{"formula": "O24 P6 Pb1 Ta3", "sg": "R3, no. 146", "xc": "r2SCAN meta-GGA", "μ0M [T]": 0.024}
{"formula": "γ-AlH3", "xc": "r2SCAN meta-GGA", "ratio of bulk modulus to shear modulus": 1.46, "speed of sound (longitudinal) [km s⁻¹]": 8.28, "transverse sound velocity [km s⁻¹]": 4.96, "Debye-averaged speed of sound [km s⁻¹]": 5.48, "θD [K]": 772, "minimum lattice thermal conductivity [W/m-K]": 2.3}
{"formula": "rubidium gold oxide Rb4Au2O", "sg": "I4/mmm, no. 139", "xc": "r2SCAN + SOC", "spin-orbit-induced spin splitting in the valence band [meV]": 0.00, "valence-band spin-splitting constant [eV Å]": 0.00, "spin splitting of the conduction band [meV]": 0.00, "conduction-band spin-splitting constant α [eV Å]": 0.00}
{"formula": "Al1 B1 O4 Sr1", "sg": "Pccn, no. 56", "xc": "r2SCAN shifted to the HSE06 gap", "direct absorption edge (α = 1 μm⁻¹) [eV]": 6.69, "computed absorption threshold measured from the band-gap energy [eV]": 0.65, "direct absorption edge (α = 10 μm⁻¹) [eV]": 7.66, "α at 589 nm (direct transitions only) [per μm]": 0.00, "η_max of an ideal 0.5 μm thick solar cell (direct transitions only) [%]": 0.0}